Calculated properties

At the r2SCAN level, CuNi₂S₄ (Cmmm) shows a Cu 3d partial density of states at the Fermi level per eV per Cu atom of 0.26, a Ni 3d partial density of states at the Fermi level per eV per Ni atom of 0.24 and a S 3p partial density of states at the Fermi level per eV per S atom of 0.27.
At the r2SCAN+rVV10 level, C₈H₃ClN₃OS₄ (Pna2₁) shows a C 2p partial density of states at the Fermi level per eV per C atom of 0.090, a H 1s partial density of states at the Fermi level per eV per H atom of 0.00, an O 2p partial density of states at the Fermi level per eV per O atom of 0.23, a N 2p partial density of states at the Fermi level per eV per N atom of 0.25, a S 3p partial density of states at the Fermi level per eV per S atom of 0.26 and a Cl 3p partial density of states at the Fermi level per eV per Cl atom of 0.013.
At the r2SCAN level, Ni2SiP (Pmmn) shows a Ni 3d partial density of states at the Fermi level per eV per Ni atom of 0.64, a Si 3p partial density of states at the Fermi level per eV per Si atom of 0.34 and a P 3p partial density of states at the Fermi level per eV per P atom of 0.41.
At the r2SCAN level, Sc₂Ga₂Al (Fdd2) shows a Sc 3d partial density of states at the Fermi level per eV per Sc atom of 1.13, a Ga 4s partial density of states at the Fermi level per eV per Ga atom of 0.038, a Ga 4p partial density of states at the Fermi level per eV per Ga atom of 0.31 and an Al 3p partial density of states at the Fermi level per eV per Al atom of 0.19.
At the r2SCAN level, Sr₂MgRh₄As₃ (P4̄m2) shows a Sr 4d partial density of states at the Fermi level per eV per Sr atom of 0.44, a Rh 4d partial density of states at the Fermi level per eV per Rh atom of 0.68, an As 4s partial density of states at the Fermi level per eV per As atom of 0.026 and an As 4p partial density of states at the Fermi level per eV per As atom of 0.57.
According to r2SCAN, Pt₂AuIn₄ (R3̄m) has a Pt 5d partial density of states at the Fermi level per eV per Pt atom of 0.22, an Au 5d partial density of states at the Fermi level per eV per Au atom of 0.068, an In 5s partial density of states at the Fermi level per eV per In atom of 0.087 and an In 5p partial density of states at the Fermi level per eV per In atom of 0.42.
At the r2SCAN level, Mg₃PtBi (P2₁/m) shows a Pt 5d partial density of states at the Fermi level per eV per Pt atom of 0.14, a Bi 6s partial density of states at the Fermi level per eV per Bi atom of 0.025 and a Bi 6p partial density of states at the Fermi level per eV per Bi atom of 0.24.
According to r2SCAN, ScCu₆Ga₆ (Immm) has a Sc 3d partial density of states at the Fermi level per eV per Sc atom of 0.66, a Cu 3d partial density of states at the Fermi level per eV per Cu atom of 0.078, a Ga 4s partial density of states at the Fermi level per eV per Ga atom of 0.047 and a Ga 4p partial density of states at the Fermi level per eV per Ga atom of 0.22.